DFT results

Hg₃SeTe₂ in C2 by PET-MAD-S 1.6 (machine-learned potential) => cell volume per atom 31.7 Å³ per atom
Al₅GaP₆ in C222 by GFN1-xTB (tight binding) => cell volume per atom 21.6 Å³ per atom
As₂BiCd₂SbSn₂ in C2 by SevenNet-l3i5+D3(BJ) (machine-learned potential) => cell volume per atom 31.5 Å³ per atom
F₆GaHgRb in P312 by N12 => cell volume per atom 18.3 Å³ per atom